Calculated properties

Within PBE+D3(BJ), W2MoS3Se3 in Cm is found to have a ΔHf of -0.77 eV per atom.